{"formula": "33R-SiC", "sg": "R3m", "case": "-0.5% uniaxial strain along [1-100]", "xc": "GGA-PBE", "energy relative to the unstrained cell [meV/atom]": 0.382, "uniaxial stress, positive in tension [GPa]": -2.301}
{"formula": "HfTa3Si4", "sg": "Pmmm, orthorhombic", "case": "under 20 GPa", "xc": "GGA-PBEsol", "volume [Å³/atom]": 14}
{"formula": "MgCdSe2", "sg": "I-42d, tetragonal", "xc": "SevenNet-l3i5+D3(BJ) (machine-learned potential)", "bulk modulus [GPa]": 48}
{"formula": "WSiC2", "sg": "P3m1", "xc": "GGA-PBEsol", "density of states within about 0.4 eV of the Fermi level [states/eV per atom]": 0.360}